Calculated properties

Compound  Space group  Case  Functional  Remark  Result  experiment
CaPtWO6  P312, No. 149  -  GGA-PBEsol  -  lowest optical-branch frequency at the BZ center (negative for an imaginary mode) 108.5 cm^-1; average ε∞ 5.524; zero-frequency electronic refractive index (directional average) 2.350; birefringence (ne − no) -0.628  -
cinnabar-type HgTe  -  +2.4% [11-20]/[0001] shear strain  HSE  -  average nearest-neighbour interatomic distance 2.694 Å; minimum first-shell distance around Hg 2.688 Å; maximum first-shell bond length around mercury 2.708 Å  -
LiZnH3  R-3c  -  HSE  -  directionally averaged hole effective mass (harmonic mean) 2.479 mₑ; arithmetic mean of the Voigt and Reuss shear moduli 18.67 GPa; modulus of elasticity (Hill average) 45.49 GPa; maximum zone-centre phonon frequency ω_max of the modelled cell 1660 cm^-1; ν_VRH 0.218; aggregate compressional wave velocity VP 4.451 km/s  -
Cd3Y6Al2In  Immm, No. 71  -  GGA-PBEsol  without LO-TO splitting  top zone-centre optical mode 237 cm^-1  -
BeHgCdTe3  Imm2, No. 44  -  r²SCAN  -  a-axis length 4.368 Å; unit-cell edge length b 4.384 Å; length of lattice vector c 19.26 Å; D_calc 6.347 g/cc; average nearest-neighbour interatomic distance 2.669 Å  -
ordered Mg0.6Cd0.4Se  I-4m2, No. 119  -  PET-MAD-S 1.6 (machine-learned potential)  without LO-TO splitting  top zone-centre optical mode 322 cm^-1  -
SrPd2SiP  I4mm, No. 107  -  HSE  -  DOS within ~0.2 eV of EF 0.332 states/eV per atom  -
Sr4GeTe5  I4/mmm, No. 139  -  optB88-vdW  -  theoretical smallest direct gap 1.254 eV  -
Sn2PbC  I-42d  -  HSE  -  formation energy per atom 0.72 eV/atom  -
ordered Sn0.1Si0.9  I-4, No. 82  -  r²SCAN  doubtful  conduction-band effective mass 0.26 mₑ  -
Zn3Se2Te  I-4m2, No. 119  -  vdW-DF-C09  -  directionally averaged hole effective mass (harmonic mean) 0.205 mₑ  -
TlInZnSiTe4  I222, No. 23  +0.5% [100] uniaxial strain  HSE  -  theoretical smallest direct gap 0.619 eV; E(ε) − E(0) 0.135 meV per atom; uniaxial stress (tension positive) 0.276 GPa  -
Na3VO8  I-42m  -  DD-RSH-CAM  -  theoretical band-gap energy 5.93 eV  -
ZrPtS4  Cm, No. 8  -  rVV10  -  DOS within ~0.2 eV of EF 0.358 states/eV per atom; arithmetic mean of the Voigt and Reuss shear moduli 17.21 GPa; modulus of elasticity (Hill average) 45.77 GPa; ν_VRH 0.330  -
ordered AlP0.6As0.4  R3m, No. 160  (0001) plane strained biaxially by +2.4%, remaining dimensions unchanged  r²SCAN  -  average nearest-neighbour interatomic distance 2.414 Å; minimum first-shell distance around As 2.468 Å; maximum first-shell bond length around arsenic 2.475 Å  -
Y2O3  P63/mmc, No. 194  -  HSE06+BSE  -  n at 589 nm including e–h interaction 2.058  Y2O3 (bixbyite, Ia-3): refractive index = 1.91 (at 589 nm)